First-principles data

Rb2Si2S5 in C2/c, at 300 K
functional: r2SCAN+rVV10
frequency below which heat is carried in 100 nm grains (50%): 25 cm-1
frequency below which heat is carried in 100 nm grains (90%): 74 cm-1

monoclinic AlGa2Te3 in C2/m, no. 12, temp. 300 K
functional: r2SCAN+rVV10
frequency below which heat is carried in 100 nm grains (50%): 45 cm-1
frequency below which heat is carried in 100 nm grains (90%): 84 cm-1

hexagonal GaInZn2O5 in P63/mmc, no. 194, temp. 300 K
functional: DFT-r2SCAN
frequency below which heat is carried in 100 nm grains (50%): 106 cm-1
frequency below which heat is carried in 100 nm grains (90%): 215 cm-1

hexagonal GaScO3 in P63cm, no. 185, temp. 300 K
functional: DFT-r2SCAN
frequency below which heat is carried in 100 nm grains (50%): 110 cm-1
frequency below which heat is carried in 100 nm grains (90%): 252 cm-1